[PBEsol] MgZn3S4 (P3m1), +2% biaxial strain in the (0001) plane: strain normal to the (0001) plane = -1.357 %
[PBE] FeCoNi (P3m1), +1% biaxial strain in the (0001) plane: strain normal to the (0001) plane = -0.658 %